Computed values

1. antiperovskite Fe<sub>2</sub>NNi<sub>2</sub> [P4/mmm], -1.2% (001) biaxial strain: DFT (PBEsol) DOS near E<sub>F</sub> (about ±0.2 eV) 0.907 states/eV per atom, spin polarization near the Fermi level -64.46 %, maximum atom-resolved spin moment 3.043 Bohr magnetons
2. Fe2CoSi [P4/mmm]: revPBE DOS near E<sub>F</sub> (about ±0.2 eV) 0.807 states/eV per atom, Fermi velocity averaged over the Fermi surface 2.031 10⁵ m/s, spin polarization near the Fermi level -54.71 %, maximum atom-resolved spin moment 2.200 Bohr magnetons
3. GaPbTi<sub>6</sub> [P-6m2], under 4 GPa pressure: r²SCAN+SOC (remark: doubtful) DOS near E<sub>F</sub> (about ±0.2 eV) 0.713 states/eV per atom
4. rock-salt LaSe: DFT (PBE) DOS near E<sub>F</sub> (about ±0.2 eV) 0.634 states/eV per atom, Fermi velocity averaged over the Fermi surface 6.510 10⁵ m/s
5. ZrMoC2 [P4/mmm], +1.5% uniaxial strain along [001]: DFT-LDA DOS near E<sub>F</sub> (about ±0.2 eV) 0.427 states/eV per atom, Fermi velocity averaged over the Fermi surface 6.215 10⁵ m/s
6. P4Te3 [R-3m]: optB88-vdW (remark: doubtful) DOS near E<sub>F</sub> (about ±0.2 eV) 0.115 states/eV per atom
7. AlC<sub>2</sub>Hf [R-3m], +2% equibiaxial strain in (0001), other strain components zero: optB88-vdW DOS near E<sub>F</sub> (about ±0.2 eV) 0.533 states/eV per atom, Fermi velocity averaged over the Fermi surface 4.495 10⁵ m/s
8. CrW<sub>4</sub> [R-3m]: r2SCAN meta-GGA DOS near E<sub>F</sub> (about ±0.2 eV) 0.476 states/eV per atom
9. Hf3Nb4 [Fmm2], -1% uniaxial strain along [010]: DFT (PBE) DOS near E<sub>F</sub> (about ±0.2 eV) 1.560 states/eV per atom, strain energy 0.998 meV atom⁻¹, applied uniaxial stress (σ > 0 for tension) -1.088 GPa
10. SbVAs2Cl2 [P-6m2]: PBE+D3(BJ) (remark: doubtful) DOS near E<sub>F</sub> (about ±0.2 eV) 0.322 states/eV per atom, spin polarization near the Fermi level 21.93 %
11. PbSSe<sub>2</sub>Zn<sub>2</sub> [P-3m1]: r2SCAN meta-GGA DOS near E<sub>F</sub> (about ±0.2 eV) 0.034 states/eV per atom
12. AsGePZn [P3m1], constrained to the ZnPbPAs lattice: PBEsol+D3(BJ) DOS near E<sub>F</sub> (about ±0.2 eV) 0.110 states/eV per atom